Calculated properties

Calculations on CaBiMg28Cr2O32 (space group No. 8) with HSE06 yield a calculated band gap of 1.27 eV.
With r2SCANh, we obtain for Sr15ZnGe16O48 (space group No. 107) (no spin) a calculated band gap of 2.03 eV.
With revTPSS, we obtain for HoNi2Al5 (space group Immm) (remark: 4f levels left out) a calculated band gap of 0.00 eV.
Calculations on Hf6N5 (space group C2/m) with r2SCAN yield a calculated band gap of 0.00 eV.